{"compound": "Ti2Ta2C3(001) surface", "space_group": "No. 12", "system": "15.5 Å film", "method": "HSE06", "work function [eV]": 3.26}
{"compound": "stannite-type Cu2CdSiTe4", "system": "substitutional Sn impurity at the Cu site, 1 in 8", "method": "r²SCAN", "lattice constant a [Å]": 6.240, "lattice constant c [Å]": 12.07, "mean distance from the doped site to its 4 nearest neighbours [Å]": 3.021, "change in volume per atom [%]": 4.823}